According to r²SCAN+rVV10, the etch step (*O)3Si(CH3) + HF(g) + NH3(g) → (*O)3SiF + CH4(g) + NH3(g) (HF replacing CH3, with NH3 as the proton's relay) on amorphous SiO2 with 4.1 Si-CH3 per nm² (at the Si that starts bonded to O at 1.62, O at 1.64, O at 1.67 and C at 1.85 Å, whose 1.85 Å bond breaks, 1.45 nm² cell) (remark: one patch of a glass that a learned potential made; one site of one small amorphous model) has a lower limit on the imaginary-mode frequency ν_i at the saddle point of 1105 cm⁻¹.